{"compound": "Hf2WPd", "space_group": "P4/mmm", "system": "+3% uniaxial strain along [110]", "method": "TPSS", "D(E) averaged from about 0.2 eV below to about 0.2 eV above E_F [states/eV per atom]": 0.716, "mean Fermi velocity ⟨v_F⟩ [10⁵ m/s]": 4.136}
{"compound": "Li1 Se2 Zr1", "space_group": "P-3m1", "system": "under uniaxial strain of +1.5% in the [0001] direction", "method": "WC", "D(E) averaged from about 0.2 eV below to about 0.2 eV above E_F [states/eV per atom]": 0.416, "mean Fermi velocity ⟨v_F⟩ [10⁵ m/s]": 5.056}
{"compound": "Ag5 Sr1", "space_group": "P6/mmm", "system": "+3% isotropic strain within the (11-20) plane", "method": "PBEsol", "D(E) averaged from about 0.2 eV below to about 0.2 eV above E_F [states/eV per atom]": 0.390, "mean in-plane stress σ_∥ (positive = tensile) [GPa]": 3.397}
{"compound": "In1 Sc1 Y1 Zn1", "space_group": "F-43m", "system": "constrained to the YScAgIn lattice", "method": "LDA", "D(E) averaged from about 0.2 eV below to about 0.2 eV above E_F [states/eV per atom]": 0.825, "mean Fermi velocity ⟨v_F⟩ [10⁵ m/s]": 2.794}
{"compound": "ordered Ba0.5Sr0.5In", "space_group": "P4/mmm", "method": "rMS-RPBEl", "D(E) averaged from about 0.2 eV below to about 0.2 eV above E_F [states/eV per atom]": 0.551, "mean Fermi velocity ⟨v_F⟩ [10⁵ m/s]": 6.070}
{"compound": "HfZrInAl", "space_group": "P4mm", "method": "TM", "D(E) averaged from about 0.2 eV below to about 0.2 eV above E_F [states/eV per atom]": 0.725, "mean Fermi velocity ⟨v_F⟩ [10⁵ m/s]": 3.885}
{"compound": "Au1 Ga1 Mg6", "space_group": "I4/mmm", "method": "LAK", "D(E) averaged from about 0.2 eV below to about 0.2 eV above E_F [states/eV per atom]": 0.317}
{"compound": "InAl3N2As2", "space_group": "P3m1", "system": "-1% biaxial strain in the (11-20) plane", "method": "vdW-DF2", "D(E) averaged from about 0.2 eV below to about 0.2 eV above E_F [states/eV per atom]": 0.078, "E_strain [meV per atom]": 1.659, "mean in-plane stress σ_∥ (positive = tensile) [GPa]": -1.433}
{"compound": "Mn4 Pd1", "space_group": "I4/mmm", "method": "PBEsol", "remark": "not the ground state", "D(E) averaged from about 0.2 eV below to about 0.2 eV above E_F [states/eV per atom]": 1.330, "degree of spin polarisation around E_F [%]": 0.88, "largest local spin magnetic moment μ_spin [μ_B]": 1.371}
{"compound": "Ge3 Pb1 Si3 Sn1", "space_group": "Pm", "system": "+1% isotropic strain within the (001) plane", "method": "r2SCAN", "D(E) averaged from about 0.2 eV below to about 0.2 eV above E_F [states/eV per atom]": 0.036, "E_strain [meV per atom]": 2.239, "mean in-plane stress σ_∥ (positive = tensile) [GPa]": 1.413}
{"compound": "InGa3NAs3", "space_group": "Pm", "system": "+3% biaxial strain in the (010) plane", "method": "LDA", "D(E) averaged from about 0.2 eV below to about 0.2 eV above E_F [states/eV per atom]": 0.091, "E_strain [meV per atom]": 18.84, "mean in-plane stress σ_∥ (positive = tensile) [GPa]": 4.725}
{"compound": "Cu4 Ni1", "space_group": "I4/m", "system": "-2.4% isotropic strain within the (001) plane", "method": "PBEsol", "D(E) averaged from about 0.2 eV below to about 0.2 eV above E_F [states/eV per atom]": 0.420, "E_strain [meV per atom]": 7.721, "mean in-plane stress σ_∥ (positive = tensile) [GPa]": -5.223}
{"compound": "Co1 Fe1 Ga1 V1", "space_group": "F-43m", "system": "+1.6% isotropic strain within the (001) plane", "method": "SCAN", "remark": "doubtful", "D(E) averaged from about 0.2 eV below to about 0.2 eV above E_F [states/eV per atom]": 0.482, "mean Fermi velocity ⟨v_F⟩ [10⁵ m/s]": 2.160, "degree of spin polarisation around E_F [%]": 77.16, "largest local spin magnetic moment μ_spin [μ_B]": 1.021}
{"compound": "La2CoGe", "space_group": "R3m", "method": "PBEsol", "D(E) averaged from about 0.2 eV below to about 0.2 eV above E_F [states/eV per atom]": 1.010, "mean Fermi velocity ⟨v_F⟩ [10⁵ m/s]": 2.023}
{"compound": "Pt1 Ti1 Zr1", "space_group": "Imma", "method": "LDA", "D(E) averaged from about 0.2 eV below to about 0.2 eV above E_F [states/eV per atom]": 1.024}
{"compound": "Au3 Pt1", "space_group": "C2/m", "method": "N12", "D(E) averaged from about 0.2 eV below to about 0.2 eV above E_F [states/eV per atom]": 0.386, "mean Fermi velocity ⟨v_F⟩ [10⁵ m/s]": 7.922}